First-principles data

- tetragonal Ba2Au7Bi in P-4m2, no. 115, substitutional Sb on the Bi site, 1/4 substitution: r2SCAN+rVV10 substitution energy E_sub -0.20 eV
- tetragonal TiAg4 (100) in I4/m, no. 87, film 12.8 angstroms in thickness: r2SCAN+SOC (remark: doubtful: the average over energy may be far from the value at the Fermi level itself, and can even change the other way) D(E) averaged from about 0.2 eV below to about 0.2 eV above EF 0.644 states/eV per atom